Computed values

## clean rutile TiO2(110), ordered monolayer of the thiol C10H5F17S (R-SH → RS* + H*, R = 1H,1H,2H,2H-perfluorodecyl, H* on a surface anion)
BEEF-vdW on rev-vdW-DF2 geometries results
remark: this kind of calculation missed its lab check; sensitive to the slab's thickness; at one density or more, protons moved, so the layer isn't quite the equation's product
SAM packing density with the lowest energy per adsorbate (2.09 vs 2.61 vs 3.49): 2.09 molecules/nm²